Computed values

We ran ωB97X-V on the product complex of the gas-phase ligand exchange MnCp2 + AlCl3 → MnCpCl + AlCpCl2 (sextet) and found that its Mn-C distance (bond that the reaction breaks) is 5.01 Å, its Mn-C Mayer bond order (bond that the reaction breaks) is 0.00, its Al-Cl distance (bond that the reaction breaks) is 2.26 Å, its Al-Cl Mayer bond order (bond that the reaction breaks) is 0.76, its Mn-Cl distance (bond that the reaction forms) is 2.57 Å and its Mn-Cl Mayer bond order (bond that the reaction forms) is 0.37.